Calculated properties

Task: estimate the DFT (r2SCAN) result for the (21-31) face of cobalt gallium germanide Co4Ga3Ge in R3, rhombohedral.
Answer: γ_surf 1.6 J m-2